Formula	Space group	System	Functional	Remark	Result
rutile GeO2	P4_2/mnm, #136	strontium substitutional on germanium, in the growth that favours it most, with chemical potentials relative to the elements of -6.12 eV for Sr and -3.25 eV for Ge	r²SCAN with HSE06 band edges	not converged with the cell's size; not checked against measurements	formation energy with Fermi level at valence band top (charge -2) 10.86 eV; formation energy with Fermi level in mid gap 7.10 eV
reaction Ni(iPr-amd)2* → Ni(CH3CH(CH3)NC(CH2)NCH(CH3)CH3)(iPr-amd)* + H* on Ni/Si-terminated NiSi(111) precovered with 0.6 iPr-amd per nm²	-	1.54 nm² cell, iPr-amd: N,N'-diisopropylacetamidinate	rev-vdW-DF2	-	C-H distance in the transition state (breaking bond) 1.66 Å; magnitude of the transition state's imaginary frequency (rigid slab) 420 cm-1; net Bader charge on the adsorbate in the transition state -1.52 e; zero-point correction to the forward barrier -0.17 eV
Mo2C	Pbcn, #60	one Cl atom captured by the Mo monovacancy, Cl next to 3 Mo and 4 C, host C displaced off the lattice sites, including the vacancy's formation, Cl taken from HCl with release of H2, removed Mo referred to the pure element	PBEsol on rescaled r²SCAN geometries	not checked against measurements	solution energy (without zero-point energy) 4.49 eV; solution energy (with zero-point energy from r2SCAN) 4.50 eV
the reaction Hf(NH2)F2* → Hf(NH2)F* + F* on Hf/N-terminated HfN(100)	-	-	r²SCAN+rVV10//rev-vdW-DF2	this method puts whole depositions too far uphill	reaction energy (each species adsorbed separately) 0.13 eV
GaAs	F-43m, #216	As substituting for Ga at the Ga-core 60° perfect dislocation, Burgers vector 1/2⟨110⟩, line along ⟨110⟩, glide plane (111), core structure: glide set, with a 5/7 ring and a single period, one defect per 16.0 Å of line	DFT-r2SCAN	not checked against measurements	transition level above the bulk valence band (+2/+1, in the bulk) 0.22 eV; transition level above the bulk valence band (+1/0, in the bulk) 0.61 eV
bare Ge(100) in the p(2×2) buckled-dimer reconstruction	-	surface Ge atom (bonded to 3 Ge, and to C of the adsorbate; 0.5 Å below the adsorbate-free surface's top heavy atom) beside intact adsorbed hexafluoroacetylacetone (enol), coverage 0.78 per nm²	r²SCAN on r²SCAN+rVV10 geometries	-	Bader charge of Ge (ground state) 0.30 e; Bader charge of Ge (with the core hole, counting its charge) -0.02 e
wurtzite AlN	P63mc	Ge on Al's site next to a vacancy of N, net spin 1 μB at charge +1 and 0 μB at charge 0	DFT-HSE06	such energies were too low in their lab check	vertical emission energy if radiative (electron capture at charge +1) 1.39 eV; vertical photoionization energy (electron release from charge 0) 3.00 eV; vertical emission energy if radiative (hole capture at charge 0) 2.59 eV; vertical photoionization energy (hole release from charge +1) 4.20 eV
(101)-oriented alpha-cristobalite SiO2 with a silanol number of 4.9 OH/nm2 (all single silanols)	-	reaction O-H* + Si(OMe)4 + NH3 → O-Si(OMe)3* + MeOH + NH3 (first ligand exchange), 1.63 nm² cell	r²SCAN+rVV10	not checked against measurements	co-adsorption energy of both molecules before reaction (negative if bound) -1.78 eV; reaction energy (from the separated reactants to the separated products) -0.61 eV; reaction energy (from the separated reactants to the separated products, at the best site found) -0.87 eV; reaction energy (from the separated reactants to the adsorbed products, before desorption) -1.79 eV; desorption energy of both gaseous products 1.18 eV
amorphous oxide of In and Zn in the atomic ratio 2:1	-	Zn atom (bonded to 4 O; 3.16 Å from the defect) at an O vacancy holding one H (charge +1; as H on metal; the missing O was bonded to 3 In; nearest metals In at 2.1 Å, In at 2.2 Å, In at 2.5 Å, Zn at 3.1 Å and Zn at 3.1 Å)	HSE06 on r²SCAN geometries	such values missed their lab check; a learned potential made the glass	quadrupole coupling C_Q of ⁶⁷Zn -17.0 MHz
the reaction Si2H6* → SiH3SiH2* + H* on Si-terminated NbSi2(10-12) precovered with 7.8 CH3O per nm²	-	1.53 nm² cell	optB88-vdW//rev-vdW-DF2	the same calculation in rev-vdW-DF2 missed its lab check on clean surfaces' barriers; the surface itself rearranges; an adsorbed state may be short-lived; it may split as it lands; the barrier may be far too high, as the top wasn't joined to the reactant; no saddle, as the path falls straight to the products	energy of the proposed path's top above the adsorbed reactant 1.31 eV
NH2O⁻-induced Si–C bond scission in Si(OH)F2–CH3 (low-k OSG cluster model) in aqueous solution	-	3 further explicit waters, etchant at 1 mol/L, associative path	ωB97M-V/SMD//B3LYP-D4	this method missed its lab check	gas-phase electronic part of the Gibbs energy barrier at 25 °C 169.1 kJ/mol; continuum solvation part of the Gibbs energy barrier at 25 °C -38.9 kJ/mol; zero-point part of the Gibbs energy barrier at 25 °C -12.2 kJ/mol; thermal enthalpy part of the Gibbs energy barrier at 25 °C -2.9 kJ/mol; entropic (-TΔS) part of the Gibbs energy barrier at 25 °C 8.9 kJ/mol
beta-Ga2O3	-	calcium substitutional on gallium adjacent to a nitrogen substitutional on oxygen, charge +3, spin 1/2, on the O site with 3 Ga at a mean 1.91 Å and the Ga site with 6 O at a mean 2.00 Å, about C1 symmetry, nucleus: Ga with 4 O at 1.77 to 2.02 Å, 2.6 Å from the atom with the most spin	DFT-HSE06	-	quadrupole coupling eQVzz/h of ⁶⁹Ga 58.0 MHz; field-gradient asymmetry η 0.31; net spin on the atom (in its Voronoi cell) 0.012 electrons; net s spin on the atom (in its PAW sphere) 0.003 electrons; net p spin on the atom (in its PAW sphere) 0.006 electrons; net d spin on the atom (in its PAW sphere) 0.004 electrons